Task: estimate the HSE06+D3 result for triclinic potassium copper telluride K13Cu15Te14 (P1, no. 1).
Answer: ρ 4.89 g cm⁻³ and formation energy with respect to competing phases 34 meV per atom

Task: estimate the r2SCAN result for orthorhombic cobalt aluminum silicide CoAl2Si (P2_12_12_1, no. 19).
Answer: ρ 4.36 g cm⁻³, formation energy with respect to competing phases 71 meV per atom, E_coh 4.43 eV per atom and DOS at the Fermi level 0.30 per eV per atom

Task: estimate the r2SCAN result for BaSrGa2Se5 (Pca21).
Answer: ρ 4.97 g cm⁻³, formation energy with respect to competing phases 28 meV per atom and E_coh 3.96 eV per atom

Task: estimate the r2SCAN result for Hf3O4 (C2/c).
Answer: ρ 10.76 g cm⁻³, formation energy with respect to competing phases 93 meV per atom, E_coh 7.52 eV per atom and DOS at the Fermi level 0.18 per eV per atom

Q: What does r2SCAN+rVV10 give for triclinic AlVSeS3 (P1, no. 1)?
A: The ρ is 3.50 g cm⁻³, the formation energy with respect to competing phases is 35 meV per atom and the E_coh is 4.45 eV per atom.

Task: estimate the r2SCAN result for triclinic calcium silver oxide CaAg4O3 (P-1, no. 2).
Answer: ρ 6.84 g cm⁻³, formation energy with respect to competing phases 36 meV per atom and E_coh 3.66 eV per atom

Task: estimate the r2SCAN result for Mg3MnScN4 (P2/m).
Answer: ρ 3.53 g cm⁻³, formation energy with respect to competing phases 93 meV per atom, E_coh 4.57 eV per atom and DOS at the Fermi level 0.08 per eV per atom

Q: What does r2SCAN give for tetragonal magnesium molybdenum oxide Mg2MoO5 (I4/mmm, no. 139)?
A: The ρ is 3.20 g cm⁻³, the formation energy with respect to competing phases is 210 meV per atom and the E_coh is 5.31 eV per atom.

Q: What does r2SCAN+rVV10 give for monoclinic gallium niobium molybdenum oxide GaNbMoO7 (P2_1/c, no. 14)?
A: The ρ is 5.52 g cm⁻³, the formation energy with respect to competing phases is 62 meV per atom and the E_coh is 5.93 eV per atom.

Q: What does PBEsol give for LiV2Co2Pd7 (P4/mmm)?
A: The ρ is 10.15 g cm⁻³, the formation energy with respect to competing phases is 55 meV per atom and the DOS at the Fermi level is 0.83 per eV per atom.

Task: estimate the r2SCAN result for orthorhombic lanthanum titanium vanadium nitride LaTiVN4 (Pna2_1, no. 33).
Answer: ρ 4.81 g cm⁻³ and E_coh 6.15 eV per atom

Q: What does r2SCAN+U give for monoclinic ZrTiO4 (zirconium titanate) (P2/c, no. 13)?
A: The ρ is 5.28 g cm⁻³.
In the lab, ZrTiO4 (orthorhombic, Pbcn) shows a density of 5.15 g/cm³ (theoretical density from unit cell).

Q: What does r2SCAN give for orthorhombic Sm-Co-Ga compound Sm6Co2Ga (Immm, no. 71)?
A: The ρ is 7.78 g cm⁻³ and the DOS at the Fermi level is 0.65 per eV per atom.

Q: What does r2SCAN give for Sc5Ni2Sb (I4/mcm) (no spin)?
A: The ρ is 4.86 g cm⁻³, the E_coh is 4.55 eV per atom and the DOS at the Fermi level is 0.886 per eV per atom.

Task: estimate the r2SCAN result for orthorhombic Sr3SnOSe4 (Cmc2_1, no. 36) (spin-restricted).
Answer: ρ 4.83 g cm⁻³ and E_coh 4.32 eV per atom

Q: What does r2SCAN+rVV10 give for monoclinic Y2MnBBi (Cm, no. 8)?
A: The ρ is 6.91 g cm⁻³, the formation energy with respect to competing phases is 100 meV per atom, the E_coh is 4.79 eV per atom and the DOS at the Fermi level is 0.47 per eV per atom.